{"formula": "ZrNb₂Fe₅", "sg": "#160", "case": "element: Nb", "xc": "r2SCAN, with a core hole", "mean Nb 3d5/2 binding energy with a core hole [eV]": 202.88, "range of the Nb 3d5/2 binding energies over the sites [eV]": 0.61}